Computed values

Calculations on Si-H oxidation in Si(GeH3)2F-H (SiGe model cluster) by CH3COOOH(aq) (3 additional explicit water molecules, 1 M etchant, stepwise oxidation) with LC-ωPBE-D3(BJ)/SMD//B3LYP-D4 (remark: this method missed its lab check; the change with temperature is unreliable) yield a log10 of the Eyring rate constant per bond (s⁻¹) at 80 °C and 1 M etchant of -4.4.
With LC-ωPBE-D3(BJ)/SMD//B3LYP-D4, we obtain for the aqueous cleavage of the Si-N bond of Si(NH2)F2-NH2 (a cluster model of silicon nitride) by H3PO4 (3 further explicit waters, etchant at 1 mol/L, associative path) (remark: this method missed its lab check; the change with temperature is unreliable; ωB97M-V's Si-N barriers are far below those from measured etch rates) a log10 of the Eyring rate constant per bond (s⁻¹) at 80 °C and 1 M etchant of 3.9 and a log10 of the Eyring rate constant per bond (s⁻¹) at 160 °C and 1 M etchant of 5.8.
Calculations on the aqueous cleavage of the Si-O bond of Si(OSiH3)2F-OSiH3 (a cluster model of SiO2) by HF (3 further explicit waters, etchant at 1 mol/L, associative path) with PBE0-D3(BJ)/SMD//B3LYP-D4 (remark: this method missed its lab check; the change with temperature is unreliable) yield a log10 of the Eyring rate constant per bond (s⁻¹) at 80 °C and 1 M etchant of 3.9.
Calculations on the aqueous Si(OH)3-OSi(OH)3 + H2O2 reaction (Si–O cleaved, etchant O–O bond preserved, SiO2 cluster model) (3 additional explicit water molecules, 1 M etchant, associative mechanism) with PBE0-D3(BJ)/SMD//B3LYP-D4 (remark: this method missed its lab check; the change with temperature is unreliable) yield a log10 of the Eyring rate constant per bond (s⁻¹) at 80 °C and 1 M etchant of -0.2.
With r2SCAN-D4/SMD//B3LYP-D4, we obtain for the aqueous cleavage of the Al-O bond of Al(OH)2(H2O)-OAl(OH)2(H2O) (a cluster model of Al2O3) by oxalic acid (3 further explicit waters, etchant at 1 mol/L, a path on which the metal first binds the new group) (remark: this method missed its lab check; the change with temperature is unreliable; the metal has fewer neighbors than in many solids, so may react far more easily than its film; the metal may hold too few waters; ωB97M-V's barriers on metals are below measured ones; forms with a further bridge, which can be much lower, were left out) a log10 of the Eyring rate constant per bond (s⁻¹) at 80 °C and 1 M etchant of 1.9.
Calculations on Si–O bond cleavage in Si(OH)3-OGa(OH)2(H2O) (gallium silicate cluster model) by HF in aqueous solution (3 additional explicit water molecules, 1 M etchant, associative mechanism) with PBE0-D3(BJ)/SMD//B3LYP-D4 (remark: this method missed its lab check; the change with temperature is unreliable; the metal has fewer neighbors than in many solids, so may react far more easily than its film; the metal may hold too few waters; forms with a further bridge, which can be much lower, were left out) yield a log10 of the Eyring rate constant per bond (s⁻¹) at 80 °C and 1 M etchant of 4.6.
Calculations on Si-H scission by F⁻ (aq., Si(SiH3)2(OH)-H cluster for Si) (3 additional explicit water molecules, 1 M etchant, associative mechanism) with LC-ωPBE-D3(BJ)/SMD//B3LYP-D4 (remark: this method missed its lab check; the change with temperature is unreliable) yield a log10 of the Eyring rate constant per bond (s⁻¹) at 80 °C and 1 M etchant of -2.4.
With LC-ωPBE-D3(BJ)/SMD//B3LYP-D4, we obtain for the aqueous cleavage of the Si-Si bond of Si(SiH3)2(OH)-SiH3 (a cluster model of silicon) by HF2⁻ (2 further explicit waters, etchant at 1 mol/L, associative path) (remark: this method missed its lab check; the change with temperature is unreliable) a log10 of the Eyring rate constant per bond (s⁻¹) at 80 °C and 1 M etchant of -2.6.
With ωB97M-V/C-PCM//B3LYP-D4, we obtain for Si–C bond scission in Si(OSiH3)3–CH3 (low-k SiCOH cluster model) by HF together with H3O⁺ in water (3 additional explicit water molecules, 1 M preassociated etchant, associative pathway) (remark: this method missed its lab check; the change with temperature is unreliable) a common logarithm of the transition-state theory (TST) rate per bond per second with 1 molar pre-associated etchant at 80 °C of -16.0.
Calculations on aqueous-phase Si–N bond cleavage by H2O, aided by F⁻, in the SiN_x model cluster Si(NH2)2F-NHSiH3 (3 additional explicit water molecules, 1 M etchant, associative mechanism) with ωB97M-V/C-PCM//B3LYP-D4 (remark: this method missed its lab check; the change with temperature is unreliable; probably overstates the barrier, as another protonated group would leave first; ωB97M-V's Si-N barriers are far below those from measured etch rates) yield a log10 of the Eyring rate constant per bond (s⁻¹) at 80 °C and 1 M etchant of 1.5.
Calculations on V–O bond cleavage in VO(OH)2-OVO(OH)2 (a cluster model of V2O5) by H3PO4 in aqueous solution (3 added explicit waters, c(etchant) = 1 mol/L, via initial addition of the new group to the metal) with r2SCAN-D4/SMD//B3LYP-D4 (remark: this method missed its lab check; the change with temperature is unreliable; the metal has fewer neighbors than in many solids, so may react far more easily than its film; the metal may hold too few waters; ωB97M-V's barriers on metals are below measured ones; forms with a further bridge, which can be much lower, were left out) yield a log10 of the Eyring rate constant per bond (s⁻¹) at 80 °C and 1 M etchant of 4.4 and a log10 of the Eyring rate constant per bond (s⁻¹) at 160 °C and 1 M etchant of 3.8.
With PBE0-D3(BJ)/SMD//B3LYP-D4, we obtain for the aqueous cleavage of the Ge-Sn bond of GeH3-SnH3 (a cluster model of GeSn) by HF (3 further explicit waters, etchant at 1 mol/L, direct path with no adduct) (remark: this method missed its lab check; the change with temperature is unreliable) a log10 of the Eyring rate constant per bond (s⁻¹) at 80 °C and 1 M etchant of -9.4.
With DLPNO-CCSD(T)/CBS//B3LYP-D4 plus ωB97M-V/SMD solvation, we obtain for the reaction in which HO2⁻ in water oxidizes the silicon–silicon bond of the Si model cluster Si(SiH3)2(OH)-SiH3 (1 further explicit water, etchant at 1 mol/L, multistep oxidation) (remark: this method missed its lab check; the change with temperature is unreliable; with so few waters the separated reactants lie too high, so the etchant seems too reactive) a log10 of the Eyring rate constant per bond (s⁻¹) at 80 °C and 1 M etchant of 8.2.
Calculations on Si-N bond scission by aqueous HF in Si(NH2)3-NHSiF3 (a model cluster for Si3N4) (3 additional explicit water molecules, 1 M etchant, associative mechanism) with PBE0-D3(BJ)/SMD//B3LYP-D4 (remark: this method missed its lab check; the change with temperature is unreliable; probably overstates the barrier, as another protonated group would leave first; ωB97M-V's Si-N barriers are far below those from measured etch rates) yield a log10 of the Eyring rate constant per bond (s⁻¹) at 80 °C and 1 M etchant of -0.3.
With PBE0-D3(BJ)/SMD//B3LYP-D4, we obtain for the aqueous cleavage of the Si-O bond of SiF3-OSiH3 (a cluster model of SiO2) by water (helped by NH4⁺) (3 additional explicit water molecules, 1 M etchant, associative mechanism) (remark: this method missed its lab check; the change with temperature is unreliable) a log10 of the Eyring rate constant per bond (s⁻¹) at 80 °C and 1 M etchant of 4.6.
Calculations on the aqueous oxidation of the Ge-Si bond of GeH(GeH3)2-SiH3 (a cluster model of SiGe) by HO2⁻ (3 further explicit waters, etchant at 1 mol/L, multistep oxidation) with r2SCAN-D4/SMD//B3LYP-D4 (remark: this method missed its lab check; the change with temperature is unreliable; ωB97M-V's barriers for Ge and SiGe are far above those from measured etch rates) yield a log10 of the Eyring rate constant per bond (s⁻¹) at 80 °C and 1 M etchant of 6.3.